Calculated properties

Calculations on AgZnInSe3 (Cm) with G₀W₀@r²SCAN, with spin-orbit coupling where it matters, averaged at 300 K, over all directions yield an average electron effective mass (G0W0) of 0.11 m0.
Calculations on Ag$_2$KAsO$_4$ (I-42m) with G₀W₀@r²SCAN, with spin-orbit coupling where it matters, averaged at 300 K, over all directions yield an average electron effective mass (G0W0) of 0.311 m0.
Calculations on CdAg$_2$GeS$_4$ (Pna2$_1$) with G₀W₀@r²SCAN, with spin-orbit coupling where it matters, averaged at 300 K, over all directions yield an average electron effective mass (G0W0) of 0.181 m0.
Calculations on Ag$_5$YSr$_2$Se$_6$ (C2/m) (start: r²SCAN, carriers: electrons) with G₀W₀@r²SCAN, with spin-orbit coupling where it matters, averaged at 300 K, over all directions yield an average electron effective mass (G0W0) of 0.22 m0.
Calculations on BeSiP$_2$ (I-42d) with G₀W₀@r²SCAN, with spin-orbit coupling where it matters, averaged at 300 K, over all directions yield an average electron effective mass (G0W0) of 0.36 m0.
With G₀W₀@r²SCAN, with spin-orbit coupling where it matters, averaged at 300 K, we obtain for AlInSeS$_2$ (Cc) (start: r²SCAN, carriers: electrons) an average electron effective mass (G0W0) of 0.29 m0.
With G₀W₀@r²SCAN, with spin-orbit coupling where it matters, averaged at 300 K, over all directions, we obtain for AlAg$_2$BS$_4$ (I-4) an average electron effective mass (G0W0) of 0.251 m0.
With G₀W₀@r²SCAN, with spin-orbit coupling where it matters, averaged at 300 K, over all directions, we obtain for AgHgSbSe2 (P21/m) an average electron effective mass (G0W0) of 0.363 m0.
With G₀W₀@r²SCAN, with spin-orbit coupling where it matters, averaged at 300 K, over all directions, we obtain for Ti$_2$K$_6$O$_7$ (P2$_1$/c) an average electron effective mass (G0W0) of 0.64 m0.
With G₀W₀@r²SCAN, with spin-orbit coupling where it matters, averaged at 300 K, over all directions, we obtain for Ga$_2$Te$_3$ (Imm2) (start: r²SCAN, carriers: electrons) an average electron effective mass (G0W0) of 0.292 m0.
With G₀W₀@r²SCAN, with spin-orbit coupling where it matters, averaged at 300 K, over all directions, we obtain for BiSe$_2$ (C2/m) (start: r²SCAN, carriers: electrons) an average electron effective mass (G0W0) of 0.22 m0.
With G₀W₀@r²SCAN, with spin-orbit coupling where it matters, averaged at 300 K, over all directions, we obtain for SiSe (Cmc2$_1$) an average electron effective mass (G0W0) of 0.405 m0.
Calculations on Sr2Ti3O8 (C2/m) with G₀W₀@r²SCAN, with spin-orbit coupling where it matters, averaged at 300 K, over all directions yield an average electron effective mass (G0W0) of 2.68 m0.